{"formula": "TlInF2", "sg": "No. 74", "xc": "r2SCAN+rVV10+SOC", "remark": "doubtful: the cell and its end members may not have kept one structure", "mixing enthalpy with respect to P4/nmm TlF and P4/nmm InF [meV atom⁻¹]": -6.876}